Simulation summary

HSE06 predicts that technetium substituting for silicon in 4H-SiC (4H polytype, charge 0, spin 1/2, on the quasi-cubic site of Si, about C1 symmetry, nucleus: Si with 4 C at 1.88 to 1.89 Å, 3.09 Å from the atom with the most spin, mean of 2 alike) (remark: the isotropic part lacks core polarization) has an isotropic hyperfine constant a(²⁹Si) of -41.0 MHz and an anisotropic HF interaction constant b for ²⁹Si (defined by A∥ = a + 2b) of -3.17 MHz.